## LaSe3Y (P3m1)
DFT-PBEsol results
formation enthalpy: -1.85 eV per atom

## ordered GeS1.5Se0.5 (P3m1)
MACE-MPA-0+D3(BJ) (machine-learned potential) results
formation enthalpy: -0.30 eV per atom

## FeLa2NaO6 (R-3)
vdW-DF-cx results
remark: doubtful: it includes the strain energy of another functional's geometry
formation enthalpy: -2.67 eV per atom

## AuCuSn2 (R-3)
DFT (LDA) results
formation enthalpy: -0.14 eV per atom